compound	case	theory	shortest tantalum–fluorine bond length [angstrom]	length of the longest tantalum–fluorine bond [angstrom]	tantalum–oxo bond distance [angstrom]	bond distance between tantalum and the hydroxyl oxygen [angstrom]
[TaOF4(OH)]2- (solvent: water)	octahedral coordination, spin singlet	B3LYP-D4/C-PCM with no outer waters	1.984	2.091	1.798	1.996